With r2SCAN+SOC, we obtain for MoMnAs [No. 215] an average DOS within approximately ±0.4 eV of the Fermi level of 0.398 states/eV per atom.
Calculations on HfTiVTe₆ [No. 156] (-1.6% isotropic strain within the (0001) plane) with r2SCAN+D3(BJ) yield an out-of-plane strain ε⊥ for the (0001) orientation of 1.342 %.
With HSE06, we obtain for Mg₂ZnBN₃ [No. 194] (-2.25% isotropic strain within the (0001) plane) an atomic volume of 12 Å³ per atom.
With PET-OMat-S (machine-learned potential), we obtain for TaPd₉Ga₂ [No. 139] (I4/mmm-ordered, unlike-pair fraction 67%) a frequency of the highest optical mode at Γ in the computed cell of 232.8 cm-1 and a relative energy E_rel (reference: P4/mmm ordering) of 33.73 meV per atom.
With PBEsol, we obtain for AgCd₂InS₄ [No. 8] an onset of the high-absorption region (α ≥ 10/μm) of 2.648 eV, a reflectivity at 589 nm of 22.05 %, an optical constant n at 589 nm of 2.729, an absorption index k at 589 nm of 0.315, an optical constant n at 193 nm of 2.145 and an absorption index k at 193 nm of 1.746.
With HSE06, we obtain for Mg2ZnSb2 [P3m1] (remark: doubtful) a calculated lowest direct bandgap of 1.202 eV.
With r2SCAN, we obtain for Cd2HgSe3 [Imm2] a ρ of 6.276 g/cc, an avg. NN distance rNN of 2.663 Å, a lattice parameter a of 4.361 Å, a unit cell dimension b of 13.06 Å, a c-axis length of 6.151 Å and a Se-site bond length averaged over the 4 nearest neighbours of 2.667 Å.
With r2SCAN, we obtain for RbLiGeF₆ [No. 149] (remark: doubtful) a direction-averaged hole mass mh (harmonic mean) of 7.916 mₑ.
Calculations on Hg₂Zn₅S₇ [No. 119] (-1% isotropic strain within the (001) plane) with HSE06 yield a calculated lowest direct bandgap of 1.719 eV, a direction-averaged hole mass mh (harmonic mean) of 0.496 mₑ, an energy relative to the unstrained structure of 1.034 meV per atom and a mean in-plane normal stress in the tension-positive convention of -0.780 GPa.
With r2SCAN+D3(BJ), we obtain for Ga₂Al₄P₅As [No. 156] (-3% isotropic strain within the (0001) plane) an atomic volume of 20 Å³ per atom.
Calculations on IrSb₃Se₃S₅ [No. 8] with HSE06 yield an average DOS within approximately ±0.4 eV of the Fermi level of 0.337 states/eV per atom.
Calculations on InZrN₂ [No. 227] with MACE-MPA-0 (machine-learned potential) yield an atomic volume of 13 Å³ per atom.
With HSE06, we obtain for Pb4Sn2Se5Te [P3m1] (+1.2% shear strain between [1-100] and [11-20]) a calculated lowest direct bandgap of 0.334 eV.
With PBEsol, we obtain for AuAg2Te2 [C2/m] (-1.2% biaxial strain in the (010) plane) an average DOS within approximately ±0.2 eV of the Fermi level of 0.296 states/eV per atom, an energy relative to the unstrained structure of 1.709 meV per atom and a mean in-plane normal stress in the tension-positive convention of -1.072 GPa.
Calculations on Cd₆Au [No. 148] with PBEsol yield an atomic volume of 20 Å³ per atom.
With EAM (force field), we obtain for B2 nickel monoaluminide [No. 221] a longitudinal sound velocity vl (polycrystalline) of 4.971 km s⁻¹, a S-wave velocity of the polycrystalline material of 2.133 km s⁻¹ and a Debye characteristic temperature from elastic data of 302.7 K.
With r2SCAN+D3(BJ), we obtain for ordered MgSe₀.₁₂₅Te₀.₈₇₅ [No. 42] a direction-averaged hole mass mh (harmonic mean) of 0.767 mₑ.
Calculations on Sr3Fe2O4F2 [I4/mmm] with r2SCAN+rVV10 yield an E_form of -2.7 eV atom⁻¹.
Calculations on Ba3CaGe2O8 [P-3m1] with MACE-MPA-0 (machine-learned potential) yield an elastic tensor component C44 of 37.02 GPa, a ν (Hill average) of 0.281, a longitudinal sound velocity vl (polycrystalline) of 4.822 km s⁻¹, a S-wave velocity of the polycrystalline material of 2.659 km s⁻¹ and a Debye characteristic temperature from elastic data of 344.8 K.
With PET-MAD-S 1.6 (machine-learned potential), we obtain for Sn₂ZrSe₄Te₂ [No. 164] (remark: doubtful: it includes the strain energy of another functional's geometry) an E_form of -0.7 eV atom⁻¹.
Calculations on copper germanium telluride (Cu₂GeTe₃) [No. 9] with HSE06 (remark: doubtful: it includes the strain energy of another functional's geometry) yield an E_form of -0.2 eV atom⁻¹. Experiment gives Cu2GeTe3 (phase not stated) a formation enthalpy of -92 kJ/mol (298 K, EMF).
Calculations on monoclinic Ba₂BiTaO₆ ((010)-plane biaxial strain: +3%, cell clamped out of plane) with PBEsol (remark: doubtful: two programs disagree under PBEsol) yield an energy relative to the unstrained structure of 24.41 meV per atom.
With HSEsol, we obtain for Pt₇Ni [No. 225] (remark: doubtful: the run may have ended in a false, metastable or unconverged electronic or spin state) an average DOS within approximately ±0.2 eV of the Fermi level of 0.743 states/eV per atom, a spin polarization near EF of -45.50 % and a maximum local spin moment of 1.258 μB.
Calculations on Pb2SnTiO6 [P4/mmm] with PBEsol yield a direction-averaged hole mass mh (harmonic mean) of 0.469 mₑ.